First-principles data

Crystal & Space group & System & Functional & Calculated band gap [eV] \\
\hline
MoPt$_{2}$Se$_{5}$Te & Cm & under uniaxial strain of -0.75% in the [010] direction & LAK & 0.29 \\